Calculated properties

When HfSn2PtS8 [P3m1, No. 156] is calculated with vdW-DF-C09, the hole conductivity effective mass (directional harmonic mean) is 1.865 mₑ.

When PdPtNi4B2 [Amm2, No. 38] (+1.6% equibiaxial strain in (001), other strain components zero) is calculated with OFR2, the N(E) within ~0.2 eV of EF is 0.680 states/eV per atom.

We ran DFT (PBEsol) on NbS [Fm-3m, No. 225] and found that its N(E) within ~0.2 eV of EF is 0.880 states/eV per atom, its average vF is 7.308 10⁵ m/s and its relative energy E_rel vs. the NiAs-type polymorph is 481.9 meV/atom.

We ran PET-MAD-S 1.6 (machine-learned potential) on Nb2BiS6 [C2/m] (-1.5% biaxial strain in the (001) plane) and found that its mean atomic volume is 23 Å³ per atom.